First-principles data

We ran PBEsol on the neutral Si vacancy in beta-Si$_{3}$N$_{4}$ (P6$_{3}$/m) (28 atoms per supercell) and found that its mean outward shift of the defect site's first shell of neighbours is 0.106 Å and its largest shift of a host atom is 0.155 Å. We ran PBE on a neutral Al-on-B antisite in BAlAs2 (P-4m2) (32-atom cell) and found that its mean outward shift of the defect site's first shell of neighbours is 0.284 Å and its largest shift of a host atom is 0.287 Å. When the neutral Mg vacancy in Zn$_{2}$MgSe$_{3}$ (P3m1) (24 atoms per supercell) is calculated with r2SCAN, the mean outward shift of the defect site's first shell of neighbours is -0.102 Å and the largest shift of a host atom is 0.108 Å. We ran PBE on a neutral Ta vacancy (site 4 of 4) in Ta2VN3 (P3) (36-atom cell) and found that its mean outward shift of the defect site's first shell of neighbours is 0.059 Å and its largest shift of a host atom is 0.177 Å.